[r2SCAN] BAl2P2As (Imm2), (1 0 0) surface plane, t_film = 9.2 Å: surface energy per unit area = 0.97 J/m^2
[r2SCAN] GeSi7 (Pm), As incorporated on the Si sublattice (site 1 of 7), sublattice concentration 1/28: calculated widest band gap in the vicinity of the Fermi level = 0.357 eV, calculated E_LUMO − E_HOMO = 0.000 eV